First-principles data

[r²SCAN+rVV10] Bi₂₃MoSbAs₇Te₂₄ (space group Cm), (201)-oriented surface: γ_surf = 0.3 J/m^2
[r²SCAN+rVV10] RbLa₄Sb₃S₂ (space group R3m): V/N = 33 Å3/atom